Simulation summary

compound; symmetry; case; functional; remark; result
γ′-TiCo3; -; -; DFT-PBEsol; the magnetic order is undecided; "highest magnetic moment on any atom 0.24 μB; saturation magnetization 0.16 T; unsigned degree of spin polarisation at EF 32 %; E(lowest non-FM order) − E(FM) 1 meV per magnetic atom"
Hf3NiPdPtAlSnSb; Cm; -; DFT-HSE06; -; "calculated minimum vertical gap between the valence and conduction bands 1.05 eV; calculated energy gap including spin-orbit interaction 0.74 eV"
Zr6AlSn; P-6m2; -; DFT-r2SCAN; -; total magnetic moment per atom 0.00 μ_B/atom
Zr2W3Re; R-3m; (12-32) surface; DFT-r2SCAN; -; surface energy γ 3.29 J/m^2
Ca2MnWO6; P21/c; -; r²SCAN+U; -; "shear modulus μ 70 GPa; Young's modulus 180 GPa"
Zr3ReN6; Cmc21; (110) surface; DFT-r2SCAN; -; surface energy γ 0.81 J/m^2
Bi3Mn3O11; Pn-3; (111) surface; DFT-r2SCAN; -; surface energy γ 0.92 J/m^2
Cu2Ga3Al3TeS9; P1; -; DFT-r2SCAN; -; calculated VBM–CBM gap 1.84 eV